Simulation summary

We ran DFT-HSE06 on a neutral Pd-on-Ti antisite defect (PdTi) in ScTiPd$_{6}$ (space group P4/mmm, #123) (32-atom cell, from the pure elements) (remark: doubtful: it includes the strain energy of another functional's geometry) and found that its ΔE$_{f}$ is 3.24 eV.